Calculated properties

- La2AgAs2S in C2/m: SevenNet-0 (machine-learned potential) cell volume per atom 26 Å³ per atom
- Tl$_{2}$PbZrS$_{4}$ in C2/c, monoclinic, neutral H in an interstitial position, 32-atom simulation cell, with respect to the elemental phases: r2SCAN+rVV10 (remark: doubtful: it includes the strain energy of another functional's geometry) formation energy 1.7 eV
- ZrFe$_{3}$Ge$_{2}$ in P6$_{3}$/mmc, hexagonal: mBEEF N(E) within ~0.4 eV of E$_{F}$ 0.671 states/eV per atom, spin polarisation of the electronic states near the Fermi level -16.16 %, maximum local spin moment 2.763 Bohr magnetons
- TaNbO$_{5}$ in P2/m, monoclinic, Cl substitutional on O (site 4 of 6), 1 out of 20: HSE12s calculated widest band gap in the vicinity of the Fermi level 2.277 eV, calculated energy gap between occupied and unoccupied states 1.044 eV, net spin magnetization integrated over the cell 1 Bohr magnetons, maximum local spin moment 0.299 Bohr magnetons
- RhPd$_{5}$Au$_{3}$ in Imm2, orthorhombic: r2SCAN net magnetic moment μ 0.3 μ_B/atom
- Y$_{3}$Ag$_{2}$Al$_{7}$ in C2/m, monoclinic, Cd substitutional on Al (6-fold site), 1 out of 21: PBEsol substitution energy 0.5 eV
- Sc$_{2}$AlNbO$_{7}$ (010) in Cm, monoclinic, 13.3-Å-thick slab: HSE06 calculated minimum direct band gap 5.440 eV
- Cu$_{2}$I$_{4}$BrCl in Pm, monoclinic: LDA isotropic aggregate V$_{P}$ 2.849 km/s, speed of sound (shear waves, polycrystal) 1.460 km/s, Debye temperature Θ$_{D}$ from the average sound velocity 161.5 K
- Ta3Nb3W2C4 in P3m1, B substituting for C (next to 3 Nb and 3 W), 1 in 16: PBEsol N(E) within ~0.4 eV of E$_{F}$ 0.391 states/eV per atom
- Tl2LiAgI2Cl2 in Pmm2: vdW-DF-C09 cell volume per atom 30 Å³ per atom
- MgNi$_{3}$PdAg$_{4}$ in Imm2, orthorhombic: r2SCAN net magnetic moment μ 0.2 μ_B/atom
- Hf$_{5}$TiN$_{6}$ in P2/m, monoclinic, neutral Ti-on-Hf antisite (site 3 of 3), 24-atom simulation cell, with respect to the elemental phases: r2SCAN (remark: doubtful) formation energy 0.0 eV
- MgPb6S7 in C2/m: MS0 calculated minimum direct band gap 1.116 eV
- Pd$_{2}$Ga in P$\bar{1}$, triclinic: PBEsol calculated band-gap energy 0.0 eV
- Zr$_{2}$WTi$_{2}$C$_{5}$ in R3m, rhombohedral: HISS N(E) within ~0.4 eV of E$_{F}$ 0.162 states/eV per atom
- Y$_{3}$Zn$_{2}$Ga in P4/mmm, tetragonal, neutral O in an interstitial position, calculated in a cell of 24 atoms: rev-vdW-DF2+U N(E) within ~0.4 eV of E$_{F}$ 0.726 states/eV per atom
- KGeO$_{6}$I in P312, trigonal, neutral I-on-Ge antisite, calculated in a cell of 54 atoms: PBEsol (remark: doubtful: the moment doesn't fit the electron count, so bands are partly filled on this k-mesh) net spin magnetization integrated over the cell 0.643 Bohr magnetons, maximum local spin moment 0.030 Bohr magnetons
- Nb3Ru in Cmcm, (010) surface, 9.0 Å film: mBEEF (remark: doubtful: it includes the strain energy of another functional's geometry) surface energy σ 2.5 J/m^2
- RuCo$_{2}$Ni$_{3}$Al$_{6}$ in Pmm2, orthorhombic: PBEsol+SOC calculated band-gap energy 0.0 eV
- KLaHfZrO$_{6}$ in Cm, monoclinic: r2SCAN theoretical density 4.790 g cm⁻³, average nearest-neighbour interatomic distance 2.095 Å, length of lattice vector a 11.84 Å, length of lattice vector b 5.721 Å, unit-cell parameter c 6.040 Å, lattice parameter β (conventional cell) 112.9 °
- ScBiTe$_{3}$ in R3m, rhombohedral, nanosheet, number of layers: 2: rev-vdW-DF2 (remark: doubtful) EA 5.7 eV
- Pd$_{20}$ZnCd$_{3}$ in I4/mmm, tetragonal: PBEsol calculated band-gap energy 0.0 eV
- Pb3S2I2, (110) film, about 12 Å thick (on the ordered crystal's own axes), with Ge for the outermost Pb: PBEsol VBM depth below vacuum 5.7 eV
- VPd (110) in P4/mmm, tetragonal, 9.4-Å-thick slab: PBEsol surface energy σ 2.6 J/m^2
- Li2BaSrBi2 in P-3m1, (11-20) surface, 7.4 Å film: r2SCAN+SOC (remark: doubtful: it includes the strain energy of another functional's geometry) surface energy σ 0.6 J/m^2
- Pb5SnSe4S2 in P2/m: r2SCAN-L (remark: doubtful: it includes the strain energy of another functional's geometry) mixing energy relative to Pb$_{5}$SnS$_{6}$ and Pb$_{5}$SnSe$_{6}$ in the P2/m structure 10.02 meV per atom
- BaSr$_{2}$RhO$_{5}$ (010) in Immm, orthorhombic, 8.9-Å-thick slab: HSE06 vacuum work function 4.2 eV
- CaMg$_{6}$VO$_{8}$ in P4/mmm, tetragonal: PBE0-1/3 (remark: doubtful) calculated widest band gap in the vicinity of the Fermi level 4.107 eV
- SrPtAuAl$_{5}$ (100) in Imm2, orthorhombic, 10.3-Å-thick slab: PET-OMAD-S (machine-learned potential) surface energy σ 1.1 J/m^2
- Ag$_{2}$TeO$_{3}$ (001) in P2$_{1}$/c, monoclinic, 3.6-Å-thick slab: HSE12s VBM depth below vacuum 5.5 eV
- Hf$_{3}$Nb$_{3}$TiC$_{7}$ in Cm, monoclinic, neutral missing Hf atom (site 1 of 3), 42-atom simulation cell, with respect to the elemental phases: MACE-MPA-0 (machine-learned potential) formation energy 6.9 eV
- SrPdMnGe$_{2}$ in I$\bar{4}$m2, tetragonal, neutral Pd-on-Ge antisite, 25-atom simulation cell, with respect to the elemental phases: vdW-DF-C09 (remark: doubtful: it includes the strain energy of another functional's geometry) formation energy 0.8 eV